Computed values

With DD-r2SCANH, we obtain for BeAlSiO3N [P21/m] a calculated band gap of 8.18 eV.

With HSE06, we obtain for Ag6Sn7Ge3P12 [R3] a calculated band gap of 0.76 eV.

Calculations on HfZr3O8 [P1] with DD-r2SCANH with spin-orbit coupling yield a calculated band gap of 6.22 eV.

With HSE06, we obtain for hafnium selenite [P-3] a calculated band gap of 5.25 eV.

Calculations on calcium gallate [R-3m] with HSE06 yield a calculated band gap of 3.34 eV.

With rev-vdW-DF2, we obtain for As3Se2 [R-3m] a calculated band gap of 0.00 eV. As measured, As3Se2 (amorphous) has an optical gap of 1.85 eV (film, unimplanted, optical absorption).

Calculations on NaSmW2O8 [I-4] with r²SCAN (remark: 4f levels left out) yield a calculated band gap of 4.43 eV.

Calculations on AgMgAuSiTe4 [I-4] with HSE06 yield a calculated band gap of 1.43 eV.